| Compound | System | Method | Remark | Infrared intensity per cell for polarization perpendicular to the surface [km/mol] |
|---|---|---|---|---|
| (101) surface of α-cristobalite SiO<sub>2</sub> with 4.9 Q³ silanols/nm² | band of the Si-O stretch of OH bonded to Si (mixed with the bend of OH bonded to Si; motion of the slab's own bonds; 5 modes per cell) at the reacting site before the step O-H* + SiH3(NiPr2) → O-SiH3* + HNiPr2, simulation cell of 1.6 nm² | PBEsol | not checked against measurements | 300 |